* 4H-carborundum, chlorine atom occupying a carbon lattice site paired with a phosphorus atom occupying a silicon lattice site (ClC–PSi), charge-state-specific ground-state geometry: HSE06 (remark: not checked against measurements) shift of the defect formation energy on -1.5% hydrostatic volume change, q = +2, Fermi level pinned at the valence band maximum 227 meV, shift of the defect formation energy on +1.5% hydrostatic volume change, q = +2, Fermi level pinned at the valence band maximum -225 meV, ΔE_form (-2% biaxial strain, (001) plane, q = +2, EF at VBM) 735 meV, ΔE_form (+2% biaxial strain, (001) plane, q = +2, EF at VBM) -427 meV, formation enthalpy change of the defect in charge state +2 with uniaxial loading along [100] to -1% strain, preferred orientation, Fermi energy at the valence-band edge 207 meV, formation enthalpy change of the defect in charge state +2 with uniaxial loading along [100] to +1% strain, preferred orientation, Fermi energy at the valence-band edge -71 meV
* zinc-blende gallium monoarsenide, arsenic on the gallium site paired with a boron atom occupying a gallium lattice site (AsGa–BGa), charge-state-specific ground-state geometry: HSE06 shift of the defect formation energy on -1.5% hydrostatic volume change, q = +1, Fermi level pinned at the valence band maximum -103 meV, shift of the defect formation energy on +1.5% hydrostatic volume change, q = +1, Fermi level pinned at the valence band maximum 98 meV, formation energy shift for q = +1 at EF = EV under -2% in-plane biaxial strain on (001), energetically preferred orientation -112 meV, formation energy shift for q = +1 at EF = EV under +2% in-plane biaxial strain on (001), energetically preferred orientation 238 meV, formation enthalpy change of the defect in charge state +1 with uniaxial loading along [110] to -1% strain, preferred orientation, Fermi energy at the valence-band edge -3 meV, formation enthalpy change of the defect in charge state +1 with uniaxial loading along [110] to +1% strain, preferred orientation, Fermi energy at the valence-band edge 24 meV
* α-quartz silicon(IV) oxide [P3₂21], carbon atom occupying a silicon lattice site paired with a sulfur atom occupying an oxygen lattice site (CSi–SO), charge-state-specific ground-state geometry: HSE06 (remark: not checked against measurements) ΔE^f (q = 0, hydrostatic, ΔV/V0 = -1.5%) -37 meV, ΔE^f (q = 0, hydrostatic, ΔV/V0 = +1.5%) 43 meV, formation enthalpy change of the defect in charge state 0 with -2% equibiaxial strain in the (001) plane -66 meV, formation enthalpy change of the defect in charge state 0 with +2% equibiaxial strain in the (001) plane 101 meV, formation energy at -1% strain under [100] uniaxial stress relative to the unstrained crystal, charge state 0, energetically most favourable orientation -65 meV, formation energy at +1% strain under [100] uniaxial stress relative to the unstrained crystal, charge state 0, energetically most favourable orientation -4 meV
* 3C-gallium monophosphide, nitrogen atom occupying a phosphorus lattice site paired with a silicon atom occupying a gallium lattice site (NP–SiGa), charge-state-specific ground-state geometry: HSE06 (remark: not checked against measurements) shift of the defect formation energy on -1.5% hydrostatic volume change, q = -1, Fermi level pinned at the valence band maximum -170 meV, shift of the defect formation energy on +1.5% hydrostatic volume change, q = -1, Fermi level pinned at the valence band maximum 156 meV, formation energy shift for q = -1 at EF = EV under -2% in-plane biaxial strain on (001), energetically preferred orientation -493 meV, formation energy shift for q = -1 at EF = EV under +2% in-plane biaxial strain on (001), energetically preferred orientation 32 meV, formation enthalpy change of the defect in charge state -1 with uniaxial loading along [110] to -1% strain, preferred orientation, Fermi energy at the valence-band edge -190 meV, formation enthalpy change of the defect in charge state -1 with uniaxial loading along [110] to +1% strain, preferred orientation, Fermi energy at the valence-band edge -73 meV